DFT results

O interstitial near the amorphous Hf$_{0.5}$Zr$_{0.5}$O$_{2}$/amorphous SiO$_{2}$ interface, 5.8 Å from interface 2 in a-Hf$_{0.5}$Zr$_{0.5}$O$_{2}$, bonded to 2 O for q = +2 and to 1 Hf + 2 Zr for q = -2
functional: HISS
remark: one site in one model; shallow levels aren't counted; the defect moves or rebonds away from this site; its depth differs with its charge
energetically favored charge state with the Fermi level at the top of the valence band of amorphous Hf$_{0.5}$Zr$_{0.5}$O$_{2}$: 2 e
stable defect charge for the Fermi level at the bottom of the conduction band of amorphous Hf$_{0.5}$Zr$_{0.5}$O$_{2}$: -2 e